PET-MAD (on structures that it relaxed, not DFT) gives ErZrRu2(001) (P4/mmm, tetragonal) an Ea(N2(g) dissociative adsorption, MLIP//MLIP) of 0.00 eV and a MLIP activation barrier Ea for dissociation of adsorbed N2 at MLIP-optimized geometries of 1.05 eV. PET-MAD, on structures that it relaxed and DFT didn't predicts that La2RhCuAs2(10-12) (P-6m2, hexagonal) (remark: on the CuAs side of (10−12), nearest to Cu and Rh) has an Ea(N2(g) dissociative adsorption, MLIP//MLIP) of 1.32 eV. PET-MAD, on structures that it relaxed and DFT didn't gives the (10-12) surface of LaCuPb (P63mc) (remark: on the Cu side of (10−12), nearest to Cu) an Ea(N2(g) dissociative adsorption, MLIP//MLIP) of 0.13 eV, a MLIP activation barrier Ea for dissociation of adsorbed N2 at MLIP-optimized geometries of 1.17 eV, a transition-state energy ETS for dissociative adsorption of N2 (ML force field for both relaxation and energies) of 0.13 eV and a co-adsorption energy of neighbouring N2 fragments from a machine-learning interatomic potential at its own optimised geometries of -0.99 eV. PET-MAD, on structures that it relaxed and DFT didn't predicts that LiTi2Os3Si3(011) (Amm2, orthorhombic) (remark: on the Ti side of (011), with the saddle 0.83 eV below the gas) has an Ea(N2(g) dissociative adsorption, MLIP//MLIP) of 0.00 eV. PET-MAD (on structures that it relaxed, not DFT) gives the (20-21) surface of SrRu6P4 (P-6m2) an Ea(N2(g) dissociative adsorption, MLIP//MLIP) of 0.00 eV and a MLIP activation barrier Ea for dissociation of adsorbed N2 at MLIP-optimized geometries of 1.03 eV. PET-MAD, on structures that it relaxed and DFT didn't gives ThCo2Si2(001) (I4/mmm, tetragonal) (remark: on the Th side of (001), with the saddle 1.20 eV below the gas) an Ea(N2(g) dissociative adsorption, MLIP//MLIP) of 0.00 eV. PET-MAD (on structures that it relaxed, not DFT) predicts that Nb2TcRhAs2(10-1) (P2_1/m, monoclinic) has an Ea(N2(g) dissociative adsorption, MLIP//MLIP) of 0.58 eV and a MLIP activation barrier Ea for dissociation of adsorbed N2 at MLIP-optimized geometries of 1.53 eV. PET-MAD (on structures that it relaxed, not DFT) predicts that the (20-21) surface of MgTc3Co3P4 (P-6m2) has an Ea(N2(g) dissociative adsorption, MLIP//MLIP) of 0.47 eV and a MLIP activation barrier Ea for dissociation of adsorbed N2 at MLIP-optimized geometries of 1.68 eV. PET-MAD, on structures that it relaxed and DFT didn't gives ThRu2As2(001) (I4/mmm, tetragonal) (remark: on (001), nearest to As and Th) an Ea(N2(g) dissociative adsorption, MLIP//MLIP) of 0.31 eV, a MLIP activation barrier Ea for dissociation of adsorbed N2 at MLIP-optimized geometries of 1.25 eV and a transition-state energy ETS for dissociative adsorption of N2 (ML force field for both relaxation and energies) of 0.31 eV. PET-MAD, on structures that it relaxed and DFT didn't gives orthorhombic ScRuSi(101) (remark: on (101), nearest to Si) an Ea(N2(g) dissociative adsorption, MLIP//MLIP) of 0.17 eV, a MLIP activation barrier Ea for dissociation of adsorbed N2 at MLIP-optimized geometries of 1.48 eV, a transition-state energy ETS for dissociative adsorption of N2 (ML force field for both relaxation and energies) of 0.17 eV and a co-adsorption energy of neighbouring N2 fragments from a machine-learning interatomic potential at its own optimised geometries of -0.53 eV. PET-MAD, on structures that it relaxed and DFT didn't gives YRhIn(11-21) (P-62m, hexagonal) (remark: on the YRh side of (11−21), nearest to Rh) an Ea(N2(g) dissociative adsorption, MLIP//MLIP) of 0.64 eV, a MLIP activation barrier Ea for dissociation of adsorbed N2 at MLIP-optimized geometries of 1.12 eV, a transition-state energy ETS for dissociative adsorption of N2 (ML force field for both relaxation and energies) of 0.64 eV and a co-adsorption energy of neighbouring N2 fragments from a machine-learning interatomic potential at its own optimised geometries of -0.15 eV. PET-MAD, on structures that it relaxed and DFT didn't gives LaIrIn(11-21) (P-62m, hexagonal) (remark: on the LaIr side of (11−21), nearest to Ir and La) an Ea(N2(g) dissociative adsorption, MLIP//MLIP) of 1.09 eV, a MLIP activation barrier Ea for dissociation of adsorbed N2 at MLIP-optimized geometries of 1.58 eV and a transition-state energy ETS for dissociative adsorption of N2 (ML force field for both relaxation and energies) of 1.09 eV. PET-MAD, on structures that it relaxed and DFT didn't gives the (11-1) surface of ZrWRu2P2 (P21/m) (remark: on (11−1), with the saddle 0.81 eV below the gas) an Ea(N2(g) dissociative adsorption, MLIP//MLIP) of 0.00 eV. PET-MAD, on structures that it relaxed and DFT didn't gives the (101) surface of HoTcSi (Pnma) (remark: on (101), with the saddle 0.61 eV below the gas) an Ea(N2(g) dissociative adsorption, MLIP//MLIP) of 0.00 eV. PET-MAD (on structures that it relaxed, not DFT) predicts that the (110) surface of ErYIr2 (Fm-3m) has an Ea(N2(g) dissociative adsorption, MLIP//MLIP) of 1.40 eV and a MLIP activation barrier Ea for dissociation of adsorbed N2 at MLIP-optimized geometries of 1.89 eV. PET-MAD, on structures that it relaxed and DFT didn't gives MAB phase Mo2AlB2(010) (remark: on (010), nearest to Al and Mo) an Ea(N2(g) dissociative adsorption, MLIP//MLIP) of 0.62 eV.